First-principles data

hybrid DFT (HSE06) predicts that Sc6MgZnO2 (space group Fm-3m) (-0.8% biaxial strain in the (110) plane) has a volume per atom of 17.0 A^3/atom.